First-principles data

Within r2SCAN, MgRuO4 (P2/c) is found to have a zz component of the Mg electric-field-gradient tensor in its principal axis system of 0.72 ×10²¹ V/m², an EFG asymmetry parameter η at the Mg site of 0.67, an abs(CQ) for Mg of 3.48 MHz, a highest zero-field quadrupole resonance frequency of the Mg nuclei of 0.972 MHz, a zz component of the Ru electric-field-gradient tensor in its principal axis system of -10.9 ×10²¹ V/m² and an EFG asymmetry parameter η at the Ru site of 0.89. Within r2SCAN, Y₃ZrO (yttrium zirconium oxide) (Pm3̄m) is found to have a zz component of the O electric-field-gradient tensor in its principal axis system of -1.34 ×10²¹ V/m², an EFG asymmetry parameter η at the O site of 0.00, an abs(CQ) for O of 0.827 MHz and a highest zero-field quadrupole resonance frequency of the O nuclei of 0.248 MHz. Within r2SCAN+U, CdNiGe₂O₆ (C2/c) is found to have a zz component of the Cd electric-field-gradient tensor in its principal axis system of -9.88 ×10²¹ V/m², an EFG asymmetry parameter η at the Cd site of 0.02, a zz component of the Ni electric-field-gradient tensor in its principal axis system of -1.42 ×10²¹ V/m², an EFG asymmetry parameter η at the Ni site of 0.26, an abs(CQ) for Ni of 5.57 MHz and a highest zero-field quadrupole resonance frequency of the Ni nuclei of 2.82 MHz. the Hf-Mo-Ir compound Hf₂MoIr (P4/mmm) was studied in r2SCAN, where its zz component of the Hf electric-field-gradient tensor in its principal axis system equals 1.83 ×10²¹ V/m², its EFG asymmetry parameter η at the Hf site equals 0.00, its abs(CQ) for Hf equals 149 MHz, its highest zero-field quadrupole resonance frequency of the Hf nuclei equals 32.0 MHz, its zz component of the Mo electric-field-gradient tensor in its principal axis system equals 9.28 ×10²¹ V/m² and its EFG asymmetry parameter η at the Mo site equals 0.00. Within r2SCAN, Ca₂Sc₄Sb₃O₂ (I4/mmm) is found to have a zz component of the Ca electric-field-gradient tensor in its principal axis system of -0.72 ×10²¹ V/m², an EFG asymmetry parameter η at the Ca site of 0.00, an abs(CQ) for Ca of 0.708 MHz, a highest zero-field quadrupole resonance frequency of the Ca nuclei of 0.152 MHz, a zz component of the Sc electric-field-gradient tensor in its principal axis system of -3.69 ×10²¹ V/m² and an EFG asymmetry parameter η at the Sc site of 0.96. Within r2SCAN+rVV10, Zr₂AtBr₅ (Amm2) is found to have a zz component of the Zr electric-field-gradient tensor in its principal axis system of -12.5 ×10²¹ V/m², an EFG asymmetry parameter η at the Zr site of 0.16, an abs(CQ) for Zr of 53.1 MHz, a highest zero-field quadrupole resonance frequency of the Zr nuclei of 15.8 MHz, a zz component of the At electric-field-gradient tensor in its principal axis system of 43.2 ×10²¹ V/m² and an EFG asymmetry parameter η at the At site of 0.97. the La-Zn-Sn compound LaZn₂Sn₂ (I4/mmm) was studied in r2SCAN, where its zz component of the La electric-field-gradient tensor in its principal axis system equals 0.98 ×10²¹ V/m², its EFG asymmetry parameter η at the La site equals 0.00, its abs(CQ) for La equals 4.87 MHz, its highest zero-field quadrupole resonance frequency of the La nuclei equals 1.04 MHz, its zz component of the Zn electric-field-gradient tensor in its principal axis system equals -2.75 ×10²¹ V/m² and its EFG asymmetry parameter η at the Zn site equals 0.00. Zr4CuP (P4/mcc) was studied in r2SCAN, where its zz component of the Zr electric-field-gradient tensor in its principal axis system equals 5.30 ×10²¹ V/m², its EFG asymmetry parameter η at the Zr site equals 0.02, its abs(CQ) for Zr equals 22.6 MHz, its highest zero-field quadrupole resonance frequency of the Zr nuclei equals 6.77 MHz, its zz component of the Cu electric-field-gradient tensor in its principal axis system equals 3.06 ×10²¹ V/m² and its EFG asymmetry parameter η at the Cu site equals 0.00. Within r2SCAN+rVV10, AgSbS (Pnma) is found to have a zz component of the S electric-field-gradient tensor in its principal axis system of 13.1 ×10²¹ V/m², an EFG asymmetry parameter η at the S site of 0.03, an abs(CQ) for S of 21.9 MHz and a highest zero-field quadrupole resonance frequency of the S nuclei of 11.0 MHz. Within r2SCAN+rVV10, RbIrH₂Cl₈ (P1̄) is found to have a zz component of the Rb electric-field-gradient tensor in its principal axis system of 0.52 ×10²¹ V/m², an EFG asymmetry parameter η at the Rb site of 0.27, an abs(CQ) for Rb of 1.66 MHz, a highest zero-field quadrupole resonance frequency of the Rb nuclei of 0.842 MHz, a zz component of the H electric-field-gradient tensor in its principal axis system of 1.94 ×10²¹ V/m² and an EFG asymmetry parameter η at the H site of 0.02. K₂Zn₃ScF₁₂ (potassium zinc scandium fluoride) (R3̄m) was studied in r2SCAN, where its zz component of the K electric-field-gradient tensor in its principal axis system equals 0.23 ×10²¹ V/m², its EFG asymmetry parameter η at the K site equals 0.00, its abs(CQ) for K equals 0.340 MHz, its highest zero-field quadrupole resonance frequency of the K nuclei equals 0.170 MHz, its zz component of the Zn electric-field-gradient tensor in its principal axis system equals -3.77 ×10²¹ V/m² and its EFG asymmetry parameter η at the Zn site equals 0.49. Within r2SCAN, BiHfTaO₆ (bismuth hafnium tantalum oxide) (P3̄1c) is found to have a zz component of the O electric-field-gradient tensor in its principal axis system of 3.45 ×10²¹ V/m², an EFG asymmetry parameter η at the O site of 0.25, an abs(CQ) for O of 2.13 MHz and a highest zero-field quadrupole resonance frequency of the O nuclei of 0.632 MHz. Within r2SCAN, the Zr-Co-Au compound ZrCo₄Au (F4̄3m) is found to have a zz component of the Zr electric-field-gradient tensor in its principal axis system of 0.00 ×10²¹ V/m², a zz component of the Co electric-field-gradient tensor in its principal axis system of -3.43 ×10²¹ V/m², an EFG asymmetry parameter η at the Co site of 0.00, an abs(CQ) for Co of 34.9 MHz, a highest zero-field quadrupole resonance frequency of the Co nuclei of 7.47 MHz and a zz component of the Au electric-field-gradient tensor in its principal axis system of 0.00 ×10²¹ V/m². the Ca-Cu-Al compound CaCu₂Al₄ (Pnma) was studied in r2SCAN, where its zz component of the Ca electric-field-gradient tensor in its principal axis system equals 0.93 ×10²¹ V/m², its EFG asymmetry parameter η at the Ca site equals 0.31, its abs(CQ) for Ca equals 0.913 MHz and its highest zero-field quadrupole resonance frequency of the Ca nuclei equals 0.194 MHz. Within r2SCAN+rVV10, CsNaCuAs (cesium sodium copper arsenide) (P2₁/m) is found to have a zz component of the Cs electric-field-gradient tensor in its principal axis system of -5.60 ×10²¹ V/m², an EFG asymmetry parameter η at the Cs site of 0.17, an abs(CQ) for Cs of 0.465 MHz, a highest zero-field quadrupole resonance frequency of the Cs nuclei of 0.099 MHz, a zz component of the Na electric-field-gradient tensor in its principal axis system of 2.15 ×10²¹ V/m² and an EFG asymmetry parameter η at the Na site of 0.08. Within r2SCAN+rVV10, K₆ZnS₄ (potassium zinc sulfide) (P6₃mc) is found to have a zz component of the Zn electric-field-gradient tensor in its principal axis system of 0.152 ×10²¹ V/m², an EFG asymmetry parameter η at the Zn site of 0.00, an abs(CQ) for Zn of 0.449 MHz and a highest zero-field quadrupole resonance frequency of the Zn nuclei of 0.135 MHz.